{"compound": "HfO2", "space_group": "Pca2_1, orthorhombic", "system": "substitutional zirconium impurity at the hafnium site (Zr_Hf), total spin moment of 0 μB in the 0 charge state and 1 μB in the -1 charge state", "method": "HSE", "remark": "such values missed their lab check", "relaxation energy (charge 0, from the geometry of charge -1) [eV]": 0.99, "Huang Rhys factor (charge 0, from the geometry of charge -1)": 22, "effective phonon energy (charge 0, along the 0/-1 configuration coordinate) [meV]": 38, "effective phonon energy (charge -1, along the 0/-1 configuration coordinate) [meV]": 33, "emission width at 0 K (hole capture at charge -1) [eV]": 0.54}